Within DFT-r2SCAN, Ga substituting for Sn (next to 3 Ag and 6 Lu) in LuAgSn (P31m) (1 in 9) is found to have an a of 7.269 angstrom, a cell length c of 4.377 angstrom, a mean dopant–neighbour distance over the 9 closest atoms of 2.880 angstrom and a change in cell volume per atom of -1.172 %. Sn substituting for Ge (site 1 of 2) in Ge3Te4 (R-3m) (1 in 12) was studied in r2SCAN+rVV10 (remark: doubtful: the k-mesh, or the interpolation on it, may be too coarse), where its a equals 4.059 angstrom, its cell length c equals 40.77 angstrom and its change in cell volume per atom equals 2.612 %. N(O) in rhombohedral Sr3ScCrO6 (R-3c) (1 in 24) was studied in DFT-r2SCAN (remark: not the ground state), where its a equals 9.701 angstrom, its cell length c equals 10.91 angstrom, its mean dopant–neighbour distance over the 2 closest atoms equals 1.999 angstrom and its change in cell volume per atom equals 0.247 %. Te(S) in tetragonal Nb5S4 (I4/m) (1 in 12) was studied in DFT-r2SCAN, where its a equals 9.723 angstrom, its cell length c equals 3.360 angstrom, its mean dopant–neighbour distance over the 6 closest atoms equals 2.828 angstrom and its change in cell volume per atom equals 2.035 %. rhombohedral Ge6SnTe8 (R-3) was studied in r2SCAN+rVV10, where its a equals 9.749 angstrom, its cell length c equals 16.89 angstrom, its crystal density equals 5.646 g/cm^3, its average distance from each atom to its closest neighbor equals 2.734 angstrom and its average layer spacing d_avg equals 5.630 angstrom. Within DFT-PBEsol, InAl5N6 (P3m1) is found to have an a of 3.175 angstrom and a cell length c of 15.46 angstrom. Within DFT-r2SCAN, Sb substituting for P (3-fold site) in Ca3Cu2Zn2P4 (P-3m1) (1 in 12) is found to have an a of 4.056 angstrom, a cell length c of 14.76 angstrom, a mean dopant–neighbour distance over the 3 closest atoms of 2.517 angstrom and a change in cell volume per atom of 2.725 %. Pt substituting for Si in Nb5Si3 (P63/mcm) (8.33% Pt) was studied in DFT-r2SCAN, where its a equals 7.573 angstrom, its cell length c equals 5.245 angstrom, its mean dopant–neighbour distance over the 11 closest atoms equals 2.796 angstrom and its change in cell volume per atom equals 0.725 %. Se(Te) in tetragonal USbTe (P4/nmm) (1 in 8) was studied in DFT-PBEsol, where its a equals 4.232 angstrom, its cell length c equals 8.775 angstrom, its mean dopant–neighbour distance over the 5 closest atoms equals 3.028 angstrom and its change in cell volume per atom equals -1.306 %. Within DFT-PBEsol, trigonal Fe2Mn (P-3m1) is found to have an a of 3.942 angstrom, a cell length c of 2.384 angstrom, a crystal density of 8.622 g/cm^3, an average distance from each atom to its closest neighbor of 2.384 angstrom and a mean separation ⟨d⟩ between manganese and its 8 closest neighbors of 2.406 angstrom. Within DFT-PBEsol, Y(Ca) in hydrophilite (CaCl2) (1 in 8) is found to have an a of 6.169 angstrom, a b-axis length of 6.460 angstrom, a cell length c of 4.069 angstrom, a mean dopant–neighbour distance over the 6 closest atoms of 2.697 angstrom and a change in cell volume per atom of -2.110 %. tetragonal CoCu3Al (I4mm) was studied in DFT-PBEsol, where its a equals 2.662 angstrom, its cell length c equals 16.56 angstrom, its crystal density equals 7.828 g/cm^3, its average distance from each atom to its closest neighbor equals 2.490 angstrom and its shortest nearest-neighbor distance equals 2.455 angstrom.